[hybrid DFT (HSE06)] nitrogen incorporated in place of oxygen in an amorphous InGaZnO4 network quenched at 3 kelvin per picosecond, O site originally coordinated by Ga (1.87 Å), Zn (2.06 Å) and In (2.12 Å) (remark: a learned potential made the glass; not checked against measurements, and a related check on crystals missed; a single hole may be bound too weakly; one site in one model): transition level below conduction band (+1/0) = 0.92 eV, transition level below conduction band (0/-1) = 1.21 eV, transition level above valence band (+1/0) = 1.56 eV, transition level above valence band (0/-1) = 1.28 eV